{"compound": "bare W(110)", "system": "O atom (bonded to 3 W of the surface) of the adsorbed product of the step OH* → O* + H* (earlier: OH is adsorbed alone), coverage 0.88 per nm²", "method": "PBEsol ΔSCF on r2SCAN+rVV10 geometries", "remark": "its lab check passed, but had no case like this; the product may have lower forms", "O 1s BE (vs. EF, one-point calibration to experiment) [eV]": 530.76}
{"compound": "shorted capacitor of wurtzite Al0.67Sc0.33N (0001) on Pt(111) and under W-ended WN(0001)", "system": "8 cation planes thick, ordered alloy with zigzag chains of the rarer cation, fcc Pt and NiAs-type WN strained to fit the film, abrupt single-domain model, polarized toward the top interface", "method": "HSE06 band edges on the r2SCAN+rVV10 line-up", "remark": "this method missed its lab check", "Φn (P pointing away from the interface) [eV]": 2.15, "Φn (P pointing toward the interface) [eV]": 1.84, "Schottky barrier for holes ΦBp (P away from the contact) [eV]": 2.00, "Φp (P pointing toward the interface) [eV]": 2.31}
{"compound": "O interstitial near the amorphous Al2O3/bixbyite In2O3(001) interface", "system": "in a-Al2O3 2.7 Å from interface 2, nearest neighbours 1 Al + 1 In + 1 O when q = +2, 2 Al + 2 In when q = -2", "method": "TASK", "remark": "one site in one model; the glass itself may hold the carrier; not converged with the cell's size; its depth differs with its charge; the same calculation in HSE06 missed its lab check", "+2/0 transition level above the VBM of bixbyite In2O3 [eV]": 0.52}
{"compound": "Ru", "space_group": "P6_3/mmc, hexagonal", "system": "pair of hydrogen and oxygen interstitials, 96-site supercell, pair separation 3.21 Å, 1 common host neighbor, H coordinated by 6 Ru and O by 4 Ru", "method": "r²SCAN", "remark": "not checked against measurements", "Eb (positive if bound) [eV]": -0.063}
{"compound": "MgZn3Se4", "space_group": "P-43m, cubic", "system": "calcium substitutional on zinc, ordered alloy", "method": "r²SCAN", "Bader charge on Ca for defect charge state q = 0 [e]": 1.48}
{"compound": "the reactant complex of the gas-phase ligand exchange Nb(CH3O)5 + AlCl3 → Nb(CH3O)4Cl + Al(CH3O)Cl2", "system": "singlet", "method": "ωB97M-V//ωB97X-D3(BJ)", "remark": "not checked against measurements", "relative enthalpy at 298 K (vs. separated reactants) [kJ/mol]": -184.8}
{"compound": "O interstitial defect in a low-density amorphous InGaZnO4 network (5.53 g cm⁻³)", "system": "site whose relaxed q = 0 state is a peroxy group, bonds in Å: first O to Ga 1.87 and Zn 1.95, second O to Zn 1.96 and 2.19", "method": "HISS", "remark": "a learned potential made the glass; not checked against measurements, and a related check on crystals missed; a single hole may be bound too weakly; one site in one model", "(1-/2-) thermodynamic transition level below the conduction band edge [eV]": 2.14, "(1-/2-) thermodynamic transition level above the valence band edge [eV]": 1.42}
{"compound": "fluorinated m-HfO2(-111) at a coverage of 18.3 F atoms nm⁻²", "system": "surface Hf atom (bonded to 4 O and 4 F; 2.4 Å below the adsorbate-free surface's top heavy atom; one of 3 alike) beside intact adsorbed Ta(NMe2)5, surface coverage 0.76 nm⁻²", "method": "r2SCAN on r2SCAN+rVV10 geometries", "remark": "the surface is metastable, as it has a lower form; a bond of the surface opens; less sure, as electrons probably drifted into a level that the hole pulls down", "Bader charge on Hf in the core-hole state, including the charge of the hole [e]": 2.86}
{"compound": "non-crystalline In-Zn oxide of metal composition In:Zn = 1:2", "system": "Zn atom (with a share of the trapped electrons; neighbours O at 1.99, 2.03 and 2.13 Å; nearest metal Zn at 2.67 Å; 1.44 Å from the defect) at an O vacancy (charge 0; the missing O was bonded to 4 Zn; nearest metals Zn at 1.4 Å, Zn at 1.6 Å, Zn at 1.7 Å, Zn at 2.3 Å and Zn at 3.1 Å)", "method": "r²SCAN", "remark": "a learned potential made the glass", "s-electron gain inside the atomic sphere vs. the same atom with no defect": 0.05}
{"compound": "amorphous In-Ga-Zn oxide (In:Ga:Zn = 2:3:1)", "system": "O atom (bonded to 1 In and 2 Ga; 3.39 Å from the defect) at interstitial H (charge +1; as a hydroxyl; nearest metals Ga at 2.4 Å, Ga at 2.6 Å, In at 2.7 Å, Ga at 2.8 Å and Ga at 3.0 Å)", "method": "r²SCAN", "remark": "not checked against measurements; a learned potential made the glass; without the cell's charged background, about 0.2 eV higher per unit of positive charge; with the core hole its sign may differ", "initial-state O 1s binding energy relative to the average for oxygen in the defect-free film [eV]": 0.41, "initial-state contribution to the O 1s binding energy shift, referenced to the same atom with no defect present [eV]": -0.10}
{"compound": "rutile GeO2", "system": "nitrogen substitutional on oxygen next to an aluminum substitutional on germanium, charge +1, spin 1/2, about C1 symmetry, nucleus: O with 2 Ge at 1.85 to 1.87 Å and 1 Al at 1.92 Å, 2.39 Å from the atom with the most spin", "method": "HSE06", "remark": "this charge is never the stable one", "smallest-magnitude principal value of the ¹⁷O hyperfine tensor [MHz]": 2.28, "principal component of A(¹⁷O) with the second-largest magnitude [MHz]": 3.25, "¹⁷O A-tensor eigenvalue of largest magnitude [MHz]": -34.3, "core-polarization contribution to the ¹⁷O isotropic hyperfine coupling constant [MHz]": 10.2}
{"compound": "Sb2Te3", "space_group": "R-3m", "system": "tetradymite structure, in tension along [2-1-10], other stresses relaxed", "method": "optB88-vdW", "remark": "past the first instability in r2SCAN+rVV10", "true stress at 7.5% elongation [GPa]": 3.13, "true stress at 10% elongation [GPa]": 3.86, "true stress at 12.5% elongation [GPa]": 4.36, "true stress at 15% elongation [GPa]": 4.78, "true stress at 17.5% elongation [GPa]": 5.19, "true stress at 20% elongation [GPa]": 5.73}
{"compound": "initially bare Ag(111), after adsorbing 4.6 H per nm²", "system": "removal of one surface atom as AgH(g), 0.86 nm² cell", "method": "RPBE//r2SCAN+rVV10", "remark": "not checked against measurements; an upper bound", "removal energy at the easiest site found, with any ligands taken from the surface [eV]": 1.93}
{"compound": "a-InGaZnO (In:Ga:Zn = 1:3:6)", "system": "Ga atom (bonded to 4 O at 1.83 to 1.89 Å) (the 2nd highest in coupling of 3 such), pristine structure from quench run 5", "method": "HSE06 on r2SCAN geometries", "remark": "such values missed their lab check; a learned potential made the glass", "⁷¹Ga NMR quadrupolar coupling parameter C_Q [MHz]": 12.3}
{"compound": "HI* + * → H* + I* on Si-terminated CoSi2(111), with * a surface site", "method": "harmonic transition-state theory on optB88-vdW//rev-vdW-DF2", "remark": "the same calculation in rev-vdW-DF2 missed its lab check on barriers; probably too high; no saddle, as the path falls straight to the products", "log10 kf(200 °C) in s⁻¹": 13.0, "log10 kf(300 °C) in s⁻¹": 13.1, "log10 kf(400 °C) in s⁻¹": 13.1, "log₁₀(k_−1/s⁻¹), reverse step, per site with θ = 1 for each reacting adsorbate, T = 300 °C": 2.2, "log10 of the reactive sticking probability at 300 °C": 0.0}
{"compound": "rutile TiO2", "space_group": "P42/mnm", "system": "Ni on Ti's site, net spin 1 μB at charge -1 and 2 μB at charge -2", "method": "HSE06 + one-dimensional multiphonon theory", "remark": "depends on the cell's size; the host also self-traps holes; other routes probably dominate; such values missed their lab check badly, and real capture can be far faster", "hole trapping cross-section at 300 K, direct multiphonon mechanism, trap charge -2 before capture [cm²]": 1.8e-18, "hole trapping cross-section at 150 K, direct multiphonon mechanism, trap charge -2 before capture [cm²]": 3.1e-18, "hole trapping cross-section at 450 K, direct multiphonon mechanism, trap charge -2 before capture [cm²]": 1.3e-18, "direct multiphonon hole capture coefficient at 300 K for the defect in charge state -2 [cm³/s]": 1.3e-11, "thermal activation energy of σp near 300 K, hole capture by the defect in charge state -2 [eV]": -0.02}
{"compound": "α-Al2O3", "system": "germanium substitutional on aluminum next to a fluorine substitutional on oxygen, minimum-energy configuration at every charge state", "method": "r²SCAN", "remark": "not checked against measurements", "lowest principal elastic dipole moment at charge 0 (positive sign: defect expands the lattice) [eV]": 13.5, "middle principal value of the elastic dipole tensor Pij at q = 0 (positive = expands the crystal) [eV]": 19.7, "elastic dipole tensor, max. principal value (q = 0, > 0 for expansion) [eV]": 22.8}
{"compound": "single He atom on free-standing single-layer 1H-WSe2 with a monovacancy in the upper Se plane", "system": "permeation TS", "method": "r2SCAN+rVV10", "frozen-sheet ν̃_harm of the highest guest mode [cm⁻¹]": 895, "2nd highest harmonic wavenumber of the guest with the sheet frozen [cm⁻¹]": 834, "imaginary wavenumber along the reaction path (frozen sheet) [cm⁻¹]": 162}
{"compound": "clean (110) surface of tantalum", "system": "surface Ta atom (bonded to 10 Ta, and to 2 Cl of the adsorbate; 0.1 Å above the adsorbate-free surface's top heavy atom; one of 2 alike) beside reacted MoCl5 (split into Mo (on Ta) and 5 × Cl (on Ta)), surface coverage 0.81 nm⁻²", "method": "RPBE ΔSCF on r2SCAN+rVV10 geometries", "remark": "its lab check passed, but had no case like this; other products may be lower", "Ta 4f7/2 BE (vs. EF, one-point calibration to experiment) [eV]": 22.21, "ΔEB(Ta 4f7/2) relative to the substrate line [eV]": 0.64}
{"compound": "oxidation of the Zn–Te bond in the ZnTe cluster model Zn(OH)(H2O)2-TeH by H2O2 in aqueous solution", "system": "reactants plus 3 explicit H2O, etchant conc. 1 M, multistep oxidative route", "method": "r2SCAN-D4/SMD//B3LYP-D4", "remark": "this method missed its lab check; the metal has fewer neighbors than in many solids, so may react far more easily than its film; the metal may hold too few waters; ωB97M-V's barriers on metals are below measured ones", "ΔG‡ at 25 °C (maximum rise in G from the reactants or any prior minimum) [kJ/mol]": 46.2, "log10 of the per-bond transition state theory rate in s⁻¹ at 25 °C in 1 M etchant": 4.7}
{"compound": "MoSi2", "space_group": "I4/mmm, tetragonal", "system": "antimony impurity atoms dissolved, chemical-potential range limited by precipitation of the pure elements or by vacancies forming spontaneously, without other compounds as competing phases", "method": "optB86b-vdW on r2SCAN geometries", "remark": "the same calculation in r2SCAN missed its lab check; may not be converged with the cell's size; this route is in doubt", "activation energy for Si-vacancy-mediated diffusion at equilibrium under Mo-rich conditions, referenced to the most stable site [eV]": 1.57, "activation energy for Si-vacancy-mediated diffusion at equilibrium under Si-rich conditions, referenced to the most stable site [eV]": 2.26}
{"compound": "a single P adatom on bare NiAl(110)", "method": "r2SCAN+rVV10", "nearest-neighbor Ni distance at the saddle point of the minimum-barrier hop [Å]": 2.13, "adatom height at the transition state of the easiest hop, relative to the clean surface's outermost atom [Å]": 1.63, "Bader partial charge at the lowest-barrier hop's transition state [e]": -1.05, "abs(ms) of the adatom from Hirshfeld partitioning, saddle point of the lowest-barrier hop [μ_B]": 0.00}
{"compound": "Si", "system": "substitutional antimony atom next to a substitutional platinum atom, total magnetic moment 1 μB for q = 0 and 0 μB for q = -1", "method": "HSE06", "remark": "the spin is unsure", "(0/1-) thermodynamic transition level above the valence band edge [eV]": 0.92, "(0/1-) thermodynamic transition level below the conduction band edge [eV]": 0.22}
{"compound": "the aqueous cleavage of the Si-O bond of Si(CH2OH)(OH)2-OSiH3 (a cluster model of a low-k film or a silane's monolayer) by F⁻", "system": "3 further explicit waters, etchant at 1 mol/L, associative path", "method": "LC-ωPBE-D3(BJ)/SMD//B3LYP-D4", "remark": "this method missed its lab check; the change with temperature is unreliable", "log10 of the per-bond transition state theory rate in s⁻¹ at 80 °C in 1 M etchant": 1.3}
{"compound": "gaseous Ti(SMe)4", "system": "name: tetrakis(methanethiolato)titanium", "method": "binary-encounter-Bethe (BEB) theory on G0W0 levels//ωB97X-D3(BJ)", "remark": "not checked against measurements", "peak electron-impact total ionization cross section (TICS) [Å²]": 33.6, "electron energy at the peak of the ionisation cross section [eV]": 64}
{"compound": "Hf0.5Zr0.5O2 with the monoclinic P21/c structure and dual cation substitution by Y (12.5%) and Mo (6.25%)", "system": "zero stress, one Hf13Zr13Y4Mo2O64 special quasirandom structure (SQS)", "method": "HSE06 on r2SCAN+rVV10 geometries", "remark": "not checked against measurements", "energy referenced to the polar Pca21 structure [meV per formula unit]": -42.4}
{"compound": "polar orthorhombic (Pca21) Hf0.5Zr0.5O2 with Al on 3.12% of the cation sites and H on 1.56% of the anion sites", "system": "stress-free, one quasi-random Zr16Hf15AlO63H cell, uniform polarization reversal with oxygen crossing the cation planes, through Pbcm", "method": "r²SCAN", "remark": "the same calculation in r2SCAN+rVV10 missed its lab check; real films switch at far lower fields", "intrinsic coercive field for forward switching, from the steepest slope of the energy path [MV/cm]": 16.8, "intrinsic coercive field from max. dE/dP along the path, backward switching [MV/cm]": 14.3}
{"compound": "added Ni atom in a-GeSe", "system": "averaged over the lowest-energy site in each cell", "method": "r2SCAN+rVV10 on r2SCAN geometries", "remark": "not checked against measurements; a learned potential made the glass", "(0/1-) thermodynamic transition level above the valence band edge [eV]": 0.78}
{"compound": "the transition state of the gas-phase reaction CoCp2 + SiF(OSiH3)3 → CoCpF + Si(OSiH3)3(cyclo[CHCHCHCHCH])", "system": "doublet path; second reactant: a molecular model of a fluoride; surface modeled: silica", "method": "ωB97X-D3(BJ)", "remark": "spin-contaminated", "Co-C distance (breaking bond) [Å]": 2.13, "Mayer bond order of the breaking Co–C bond": 1.07, "Si-F distance (breaking bond) [Å]": 1.68, "Mayer bond order of the breaking Si–F bond": 0.77, "length of the forming Co–F bond [Å]": 2.00, "BO_Mayer(Co–F) of the forming bond": 0.27}
{"compound": "gas-phase dissociative electron attachment e⁻ + AuCl(PMe3) → AuCl⁻ + PMe3", "method": "CCSD(T)//ωB97X-D3(BJ)", "remark": "not checked against measurements", "reaction threshold energy from thermochemistry at 0 K [eV]": 0.98}
{"compound": "m-ZrO2", "system": "nitrogen substitutional on oxygen next to a calcium substitutional on zirconium, charge +2, spin 1/2, on the O site with 3 Zr at a mean 2.09 Å, about C1 symmetry, nucleus: O with 4 Zr at 2.11 to 2.29 Å, 2.56 Å from the atom with the most spin", "method": "HSE06", "smallest-magnitude principal value of the ¹⁷O hyperfine tensor [MHz]": -6.08, "principal component of A(¹⁷O) with the second-largest magnitude [MHz]": -6.13, "¹⁷O A-tensor eigenvalue of largest magnitude [MHz]": -14.6, "core-polarization contribution to the ¹⁷O isotropic hyperfine coupling constant [MHz]": 1.96}
{"compound": "V_O with added N near the a-SiO2/a-InGaZnO4 interface", "system": "2.2 angstroms inside the InGaZnO4 (amorphous) from interface 2", "method": "HSE06", "remark": "one site in one model; this method missed its lab check", "isotropic part of the 14N hyperfine tensor at the atom with the largest spin, charge state 0 [MHz]": 37.6}